GaAuO2 [P63/mmc] / DFT-HSE06 / volume: 12.0 A^3/atom
MgPbBr4 [C2/m] / DFT-HSE06 / calculated bandgap: 3.68 eV